crystal	case	method	remark	smallest-magnitude principal value of the ¹⁰⁵Pd hyperfine tensor [MHz]	Pd-105 hyperfine principal value with the intermediate modulus [MHz]	principal component of the ¹⁰⁵Pd A tensor largest in absolute value [MHz]	core-polarization part of the isotropic ¹⁰⁵Pd hyperfine coupling [MHz]
zinc-blende Si0.5Ge0.5	Pd incorporated on the Si sublattice, an ordered alloy, charge +1, spin 1/2, about C3v symmetry, nucleus: Pd with 4 Ge at 2.43 to 2.45 Å, part of the defect, 2.43 Å from the atom with the most spin	hybrid DFT (HSE06)	transition-metal guests' couplings missed their lab check; sensitive to the k-mesh; rough, as it's sensitive to the k-mesh; the orbital term is left out, and may be large	25.2	25.2	-41.1	3.13